Calculated properties

crystal & symmetry & system & functional & remark & result \\
\hline
Te2O3F2 & P-1 & - & HSE06+D3(BJ) & - & computed minimum vertical band gap 4.793 eV; median photon energy hν for optical transitions 8.377 eV \\
Zn$_2$SSe & P3m1 & - & r2SCANh & - & computed energy band gap 2.7 eV \\
Ti$_4$AuIn$_3$ & P4/mmm & - & HSE & - & density of states within about 0.2 eV of the Fermi energy 0.603 states/eV per atom \\
In$_8$P$_7$Sb & P-4m2 & - & optB88-vdW & doubtful: the gap is so narrow that the bands may be crossed or inverted & computed energy band gap 0.1 eV \\
Na3VTe4 & R3m & at 1.5 GPa & MACE-MPA-0+D3(BJ) (machine-learned potential) & - & volume 27 Å^3/atom \\
CsAgS$_3$ & C2/c & biaxial ε$_∥$ = -1%, (001) plane & GGA-PBEsol & - & computed energy band gap 1.1 eV \\
C$_{26}$H$_{26}$Br$_2$N$_2$Te$_3$ & P-1 & - & r2SCAN+D3(BJ) & doubtful: the result may have an error that comes from the set-up or the analysis & electron band mass 1.70 m₀ \\
MgMn4SeTe4 & R3m & - & HSE & - & max. atomic spin moment m$_s$ 4.567 Bohr magnetons \\
CaAgZnSi$_2$ & I-4m2 & - & r²SCAN & - & density of states within about 0.2 eV of the Fermi energy 0.185 states/eV per atom; G$_{Hill}$ 49.69 GPa; Young's modulus E in the Hill approximation 124.0 GPa; elastic constant C$_{11}$ 149.3 GPa; elastic constant C$_{12}$ 34.43 GPa; elastic constant C$_{13}$ 50.53 GPa \\
MgIrLi$_2$ & F-43m & - & r²SCAN & - & volume 15 Å^3/atom \\
Ag & - & biaxial ε$_∥$ = -1.5%, (110) plane & SevenNet-0 (machine-learned potential) & - & strain energy E$_s$ 2.228 meV per atom; average in-plane stress (tensile positive) -1.316 GPa \\
Pt$_7$AlGe$_2$ & I4/mmm & - & PET-OMat-S (machine-learned potential) & - & heat of formation -0.5 eV per atom \\